compound & symmetry & case & method & remark & result & observed \\
\hline
ScYSi$_2$O$_7$ & C2/c & C2 order with 33% unlike pairs & HSE06 & - & calculated VBM–CBM gap 6.46 eV & - \\
AlGaP2S8 & C2 & - & PBEsol & - & ρ 2.645 g/cm³; mean nearest-neighbour (NN) spacing 2.088 Å; a-axis lattice constant 8.129 Å; unit-cell parameter b 8.070 Å; unit-cell parameter c 7.945 Å; interaxial angle β in the conventional cell 90.11 degrees & - \\
W$_2$CdZnO$_8$ & P2 & -1.6% uniaxial strain along [100] & PBE & doubtful & conduction-band effective mass 1.73 m_e & - \\
AlSb & - & two-dimensional (2D) nanosheet & LDA & doubtful & workfunction 4.49 eV & - \\
Sn$_3$Si$_7$ & I-4m2 & - & SCAN & - & density of states N(E) averaged over approximately E$_F$ ± 0.2 eV 0.118 states/eV per atom & - \\
TiHfN$_2$ & P4/mmm & at 2.5 GPa & PBEsol & - & cell volume per atom 10.4 Å³ per atom & - \\
MgCdSe2 & R3m & - & PBE & - & ρ 4.338 g/cm³; mean nearest-neighbour (NN) spacing 2.617 Å; a-axis lattice constant 4.310 Å; unit-cell parameter c 21.04 Å; mean bond length between the Cd site and its 4 nearest neighbours 2.666 Å & - \\
bcc In & - & - & BLYP & - & C44 3.79 GPa; ν$_{VRH}$ 0.449; polycrystalline longitudinal elastic wave velocity v$_l$ 2.087 km/s; v$_t$ (polycrystal) 0.632 km/s; Debye temperature from elastic constants 67.61 K & In (I4/mmm): Poisson's ratio = 0.4498 (293 K), longitudinal speed of sound = 2.56 km/s (polycrystal, 293 K), transverse speed of sound = 0.74 km/s (293 K); In (tetragonal, I4/mmm): Debye temperature = 110 K (calorimetric, low-temperature limit (0 K)) \\